{"compound": "orthorhombic TiIrPtFe", "space_group": "Pmmm, #47", "method": "r2SCAN meta-GGA", "remark": "doubtful", "calculated band gap [eV]": 0.00}
{"compound": "monoclinic Li2YScSe4", "space_group": "P2/m, #10", "method": "HSE06 hybrid DFT", "calculated band gap [eV]": 2.19}
{"compound": "tetragonal Ir2GaAl", "space_group": "P4/mmm, #123", "method": "optB88-vdW", "calculated band gap [eV]": 0.00}
{"compound": "monoclinic Ta2NbV3AsP5", "space_group": "Cm, #8", "method": "AM05", "calculated band gap [eV]": 0.00}
{"compound": "trigonal Zr4TiNbN6", "space_group": "P3m1, #156", "method": "DFT (PBEsol)", "calculated band gap [eV]": 0.00}
{"compound": "trigonal HfMoS3Te", "space_group": "P3m1, #156", "system": "at 2 GPa", "method": "HSE12s", "calculated band gap [eV]": 0.00}
{"compound": "Cu2CdSiSe4", "space_group": "Pmn21", "system": "+3% uniaxial strain along [010]", "method": "M08-SO", "calculated band gap [eV]": 3.69}
{"compound": "orthorhombic CsKPdCl4", "space_group": "Pmmm, #47", "system": "-1.5% biaxial strain in the (001) plane", "method": "B3PW91", "calculated band gap [eV]": 3.51}
{"compound": "orthorhombic Ti2BN", "space_group": "Cmcm, #63", "system": "+1.5% shear strain between [100] and [010]", "method": "HSE06 hybrid DFT", "calculated band gap [eV]": 0.00}
{"compound": "cubic MnAl", "space_group": "Pm-3m, #221", "system": "+1% biaxial strain in the (111) plane", "method": "HSE06 hybrid DFT", "calculated band gap [eV]": 0.00}
{"compound": "Zr3Si4C7", "space_group": "R3m", "method": "r2SCAN meta-GGA", "calculated band gap [eV]": 1.01}
{"compound": "trigonal VTa4NbC6", "space_group": "P-3m1, #164", "method": "MS-PBEl", "calculated band gap [eV]": 0.00}
{"compound": "BeZn2SeTe2", "space_group": "P63mc", "method": "PBE0", "calculated band gap [eV]": 2.45}
{"compound": "orthorhombic Nb2Ru", "space_group": "Fmmm, #69", "method": "HISS", "calculated band gap [eV]": 0.00}
{"compound": "ZrFeRhGa", "space_group": "F-43m", "system": "at 6 GPa", "method": "MS-B86bl", "calculated band gap [eV]": 0.19}
{"compound": "MgCdAt4", "space_group": "I41/a", "method": "HSEsol", "calculated band gap [eV]": 2.40}
{"compound": "wolframite-type ScTaO4", "space_group": "P2/c, #13", "system": "+0.75% biaxial strain in the (010) plane", "method": "DFT (PBEsol)", "calculated band gap [eV]": 4.06}
{"compound": "triclinic Ag4Zn2Si2Se3S5", "space_group": "P1, #1", "system": "+4.5% uniaxial strain along [100], other dimensions held", "method": "r2SCAN meta-GGA", "calculated band gap [eV]": 1.66}
{"compound": "orthorhombic GeTe", "space_group": "Cmcm, #63", "method": "HSE06 hybrid DFT", "calculated band gap [eV]": 0.00, "experimental value": "GeTe (amorphous): optical gap 0.5 eV (300 K, photon energy where absorption coefficient is 100 cm-1, optical absorption)"}
{"compound": "Ca2Zn2In", "space_group": "Immm", "method": "HSEsol", "calculated band gap [eV]": 0.00}
{"compound": "rhombohedral Ba2NF", "space_group": "R-3m, #166", "system": "at 6 GPa", "method": "HSE06 hybrid DFT", "calculated band gap [eV]": 1.67}
{"compound": "YRu", "space_group": "P63/mmc", "method": "HSE03", "calculated band gap [eV]": 0.00}
{"compound": "Cr7Ge", "space_group": "Pm-3", "system": "-0.5% biaxial strain in the (001) plane", "method": "HISS", "calculated band gap [eV]": 0.00}
{"compound": "orthorhombic LuTi2AlGa3", "space_group": "Fmm2, #42", "method": "HSE06 hybrid DFT", "calculated band gap [eV]": 0.00}